Calculated properties

BaSO4 (space group Pnma), (001) surface, ending in O over O and Ba, from the bulk band edges
functional: r2SCAN meta-GGA
ionization energy: 7.25 eV